We ran DFT-HSE06 on InGaAlBSb₄ (space group Pm) (remark: doubtful: it includes the strain energy of another functional's geometry) and found that its heat of formation is 0.06 eV/atom. We ran HSE12 on YLaCu (space group Cmcm) and found that its density of electronic states g(E) within roughly 0.2 eV on either side of the Fermi level is 0.937 states/eV per atom. When Mo₂IrSi₃ (space group P4/mmm) is calculated with DFT-PBEsol, the lowest optical phonon frequency at Γ (imaginary shown as negative) is 57.94 cm-1. We ran DFT-PBEsol on Fe₅Al₂ (space group R3̄m) and found that its single-crystal elastic constant C13 is 80.57 GPa, its single-crystal elastic constant C33 is 384.6 GPa, its single-crystal elastic constant C44 is 73.22 GPa, its maximum atom-resolved spin moment is 2.360 μB, its Poisson's ratio (Voigt–Reuss–Hill average) is 0.301 and its longitudinal wave velocity of the polycrystalline aggregate is 6.518 km/s.